Calculated properties

formula; space group; system; method; remark; electron affinity [eV]; lab value
SrSiO3; Pna21; (010) surface, 16.9 Å film; HSE12s; -; 1.21; -
monoclinic WMo2S6; Cm; freestanding sheet, layer count 2; r2SCAN+D3(BJ); doubtful; 4.42; -
monoclinic K3LaF6; C2/m; (010) facet, d_slab = 10.0 Å; DFT (PBEsol); -; 1.97; -
orthorhombic Ba5Se4Te; Immm; (100) facet, d_slab = 9.4 Å; BEEF-vdW; -; 2.52; -
MgHgBeS3; P3m1; (11-20) surface, 7.7 Å film; DFT (PBEsol); -; 3.87; -
trigonal AlBNP; P3m1; (11-20) facet, d_slab = 4.7 Å; HSE06 hybrid DFT; -; 3.62; -
CdInPSe; R3m; (11-20) surface, 8.4 Å film; vdW-DF; -; 4.10; -
monoclinic Ge3SSeTe; Cm; (010) facet, d_slab = 5.9 Å; r2SCAN+rVV10; -; 4.22; -
CaHfO3; R-3; (11-20) surface, 8.3 Å film; r2SCAN meta-GGA; -; 1.96; -
rhombohedral CuInS2; R3m; (11-20) facet, d_slab = 9.7 Å; DFT (PBEsol); -; 4.62; CuInS2 (chalcopyrite, I-42d): electron affinity 4.04 eV
orthorhombic MgCd2Hg2Te5; Imm2; (010) facet, d_slab = 4.6 Å; optB88-vdW; -; 3.59; -
monoclinic SrV2O6; C2/m; (010) facet, d_slab = 3.6 Å; HSE06 hybrid DFT; -; 4.01; -
LaInOSe2; P4/nmm; (100) surface, 4.1 Å film; r2SCAN meta-GGA; -; 3.41; -
GaAl4PAs4; Imm2; (100) surface, 6.0 Å film; r2SCAN meta-GGA; -; 4.95; -
tetragonal Cs2MgCl4; I4/mmm; (100) facet, d_slab = 7.6 Å; DFT-LDA; -; 1.40; -
monoclinic InAl3AsSb3; Cm; (010) facet, d_slab = 6.5 Å; HSE06 hybrid DFT; -; 4.68; -
trigonal TlMnAsI6; P312; (11-20) facet, d_slab = 14.6 Å; DFT (PBEsol); -; 4.24; -
BiSeBr; -; point defect S(Se) in a sheet, 1 of 12 replaced; vdW-DF3-opt1; doubtful; 4.89; -
monoclinic KScTi2O6; C2/c; (001) facet, d_slab = 11.7 Å; EV93; -; 2.19; -
orthorhombic HgZnSeTe; Pmn21; (100) facet, d_slab = 8.5 Å; r2SCAN+SOC; -; 4.00; -
orthorhombic Al2PAs; Pca21; (100) facet, d_slab = 6.8 Å; DFT (PBEsol); -; 4.04; -
double perovskite CaHe2ZrF6; -; (110) facet, d_slab = 12.1 Å; r2SCAN+D3(BJ)-ATM; -; 2.77; -
hexagonal NiO2; P63mc; freestanding sheet, layer count 4; HSEsol; -; 6.95; -
trigonal YCuSe2; P3m1; (11-20) facet, d_slab = 6.1 Å; N12-SX; -; 3.03; -
tetragonal Cs4TeHI; I4mm; (100) facet, d_slab = 11.3 Å; DFT (PBEsol); -; 1.19; -
tetragonal CsPbCl2Br; P4/mbm; (100) facet, d_slab = 7.7 Å; DFT (PBEsol); -; 3.26; -
orthorhombic Bi2S2Se; Immm; (010) facet, d_slab = 11.1 Å; r2SCAN meta-GGA; -; 4.05; -
Mn3PtS8; R-3m; sheet, 1 layer; r2SCAN+rVV10; -; 5.40; -
In2TeS; Pmn21; (110) surface, 6.3 Å film; AM05; -; 3.65; -
rhombohedral GaAlBi2; R3m; (11-20) facet, d_slab = 9.0 Å; DFT-LDA; -; 3.87; -
monoclinic LaBiO4; C2/c; (001) facet, d_slab = 6.2 Å; BLYP; -; 4.34; -
hexagonal CaAlAsO; P63mc; (11-20) facet, d_slab = 7.8 Å; DFT (PBEsol); -; 2.54; -